Simulation summary

Calculations on an In atom (bonded to 5 O; to 6 O without the defect; 2.75 Å from the defect) at interstitial H (charge -1; as a hydroxyl; nearest metals Ga at 2.4 Å, In at 2.5 Å, In at 2.7 Å, In at 2.7 Å and In at 2.8 Å) in a-In-Ga-O (cation ratio In:Ga = 2:1) with HSE06 on r2SCAN geometries (remark: such values missed their lab check, which had only other elements; a learned potential made the glass; metals trap two of the electrons, and in HSE06 such forms are almost never as stable as charge +1) yield a ¹¹⁵In C_Q of 200 MHz.
With HISS, we obtain for a N atom occupying an O lattice site in alpha-Al$_{2}$O$_{3}$ (No. 167) (spin state with total moment 1 μB for defect charge +4 and 0 μB for defect charge +3) (remark: it has rearranged away from the named sites; the same atoms are lower as another defect; an unsure charge correction; such values missed their lab check) a 0 K emission peak width (FWHM) for capture of a CBM electron by the +4 charge state of 0.87 eV.
Calculations on vacancy-compensated Nd-doped ZrO$_{2}$ in the antipolar Pbca structure, 6.25% Nd on cation sites, 1.56% V_O on O sites (-2% biaxial strain relative to the polar phase's (111) plane, lowest-energy orientation for this phase, one Zr$_{30}$Nd$_{2}$O$_{63}$ SQS cell) with LDA (remark: not checked against measurements; 4f levels left out) yield a theoretical band gap E$_{g}$ (counting any defect levels) of 3.26 eV.
With PBEsol ΔSCF on r2SCAN+rVV10 geometries, we obtain for an N atom (in a molecule with no bond to the surface; bonded to H and 2 Si; accepting an H bond from O, donating an H bond to O) of intact adsorbed SiMe3(NHSiMe3) on dimerized Si(100) (2×1) fully covered by OH/H pairs, one per dimer, with the OH groups in line along one side of the row (adsorbate coverage of 0.85 per nm²) (remark: its lab check passed, but had no case like this; the surface is metastable, as it has a lower form) a binding energy E$_{b}$ of the nitrogen 1s level with respect to the vacuum level of the surface without adsorbates (calibrated to one measured line) of 402.43 eV.
Calculations on Ni on Si's site in Si2N2O (Cmc21) (charge 0, spin 2, about C1 symmetry, nucleus: N with 2 Si at 1.70 Å and 1 Ni at 1.84 Å, 1.84 Å from the atom with the most spin) with r2SCAN on HSE06 geometries yield a quadrupolar coupling constant C$_{Q}$ for nitrogen-14 of -0.76 MHz and a Voronoi atomic spin population ρ of 0.343 electrons.
With r2SCAN+rVV10, we obtain for a slab model of the tetragonal ZrO$_{2}$ (001) surface (P42/nmc, free-standing, 2 cation layers) (hkl in the 3.6 × 3.6 × 5.2 Å cell setting, 2 H$_{2}$O/26 Å² adsorbed on each face) (remark: not checked against measurements; it may have no barrier to the lower form; only metastable) a ΔE vs. bulk m-phase (P21/c) and free H$_{2}$O at 0 K of 50.1 meV per cation and an excess energy over the most stable geometry identified for the same slab of 142 meV per cation.
Calculations on the gas-phase silylation Ru(CH2CHCH2)2(cod) + Si2H6 → Ru(CH2CHCH2)(SiH3)(cod) + SiH3CH2CHCH2 (cod: 1,5-cyclooctadiene) with r2SCAN-D4//ωB97X-D3(BJ) (remark: not checked against measurements; part of the path wasn't followed, so the barrier may be higher; a far lower saddle may exist) yield a Δ‡H at 298 K (singlet PES, referenced to separated reactants) of 122.4 kJ/mol.
Calculations on neodymium-doped tetragonal HfO$_{2}$ (space group P42/nmc) with Nd on 6.25% of its cation sites and compensating vacancies on 1.56% of its O sites (0% biaxial strain relative to the polar phase's (001) plane, lowest-energy orientation for this phase, one Hf$_{30}$Nd$_{2}$O$_{63}$ SQS cell) with r2SCAN+rVV10 (remark: the tetragonal cell is distorted, and is tetragonal only on average) yield an average effective coordination number of Nd of 7.7, a mean interatomic distance from Nd to its bonded neighbors of 2.411 Å, an average effective coordination number of Hf of 6.6, a mean interatomic distance from Hf to its bonded neighbors of 2.135 Å, an average effective coordination number of O of 3.4 and a mean interatomic distance from O to its bonded neighbors of 2.146 Å.
With r2SCAN, we obtain for an O atom (bonded to 1 In and 2 Zn; 3.68 Å from the defect) at an O vacancy holding one H (charge -1; as H on metal; the missing O was bonded to 2 In and 2 Zn; nearest metals Zn at 1.9 Å, In at 2.1 Å, In at 2.3 Å, Zn at 2.7 Å and Zn at 3.2 Å) in a-In-Zn-O (cation ratio In:Zn = 1:2) (remark: such values missed their lab check; a learned potential made the glass; it may ionize in a larger cell; metals trap two of the electrons, and in HSE06 such forms are almost never as stable as charge +1) an electric quadrupole coupling constant C_Q of the O-17 nucleus of 4.90 MHz and an asymmetry parameter of the nuclear quadrupole interaction of 0.11.
Calculations on the reaction F* + SiMe3* → SiMe3F (ligand's removal by a reducing agent's fragment; following SiMe3F → SiMe3* + F*; the grafted Si is bonded to three Co of the surface) on clean (0001) surface of Co (in-plane supercell area 0.84 nm²) with r2SCAN+rVV10 (remark: not checked against measurements; a lower path may exist; its electronic state is in doubt) yield a reverse barrier from the adsorbed products of 1.10 eV.
Calculations on an Ag atom occupying an Al lattice site in Al$_{8}$SbAs$_{7}$ (No. 216) (ordered alloy, 16e site, 4 As neighbours at a mean 2.48 Å) with r2SCAN with HSE06 band edges + a polaron self-interaction correction (remark: less sure for a partly filled d or f shell; may be too deep) yield a charge-state transition level (−/2−) referenced to the VBM of 1.05 eV and a charge-state transition level (−/2−) under the CBM of 0.60 eV.
Calculations on vacancy-assisted K migration in NbB$_{2}$ (No. 191) (on the Nb sublattice, in a pair with one Nb vacancy) with PBEsol on r2SCAN geometries (remark: not checked against measurements; activation energies built on it missed their lab check) yield an E$_{m}$ in the (001) plane of 6.41 eV, an upper bound on the 3D migration barrier of 8.72 eV and a peak energy of the highest impurity–vacancy exchange step, measured from the most strongly bound impurity–vacancy pair of 3.31 eV.
Calculations on an O atom (bonded to 2 In, 1 Ga and 1 Zn; 2.86 Å from the defect) at an O vacancy holding one H (charge +1; as H on metal; the missing O was bonded to 3 In and 1 Ga; nearest metals Ga at 1.7 Å, In at 2.4 Å, In at 2.4 Å, In at 2.8 Å and Zn at 3.5 Å) in amorphous InGaZnO_x (In/Ga/Zn molar ratio 5/1/6) with r2SCAN (remark: not checked against measurements; a learned potential made the glass; without the cell's charged background, about 0.2 eV higher per unit of positive charge; with the core hole its sign may differ) yield an initial-state contribution to the O 1s binding energy shift from the average over O atoms in the defect-free film of 0.08 eV and an initial-state O 1s core-level binding energy shift relative to the same atom in the defect-free structure of -0.09 eV.
With ωB97M-V//ωB97X-D3(BJ), we obtain for the gas-phase dissociation InCl2(NMe2)⁺ → InCl2 + NMe2⁺ (rearranged) (remark: not checked against measurements) an E$_{diss}$ at 0 K of 0.12 eV.
Calculations on an Y atom occupying a Hf lattice site next to a S atom occupying an O lattice site in baddeleyite-type HfO$_{2}$ (charge 0, spin 1/2, on the O site with 3 Hf at a mean 2.08 Å, about C1 symmetry, nucleus: Hf with 6 O at 2.07 to 2.19 Å and 1 S at 2.46 Å, 2.46 Å from the atom with the most spin) with HSE06 (remark: this charge is never the stable one; the isotropic part lacks core polarization) yield a ¹⁷⁷Hf isotropic hyperfine parameter a$_{iso}$ of -13.5 MHz and a ¹⁷⁷Hf dipolar HFC A$_{dip}$ (A∥ = A$_{iso}$ + 2A_dip) of -0.69 MHz.
Calculations on a Sn atom occupying a Ga lattice site next to a Be atom occupying a Ga lattice site in wurtzite GaN (global-minimum configuration found for each charge state) with HSE06 (remark: not checked against measurements) yield an algebraically smallest eigenvalue of P$_{ij}$, the elastic dipole tensor, in the 0 charge state (positive if the crystal expands) of -1.9 eV, a P$_{2}$ (q = 0), elastic dipole tensor eigenvalue with P$_{1}$ ≤ P$_{2}$ ≤ P$_{3}$ (positive for expansion) of -1.5 eV and a maximum eigenvalue of the elastic dipole tensor P$_{ij}$ for q = 0 (positive = expansive) of -1.0 eV.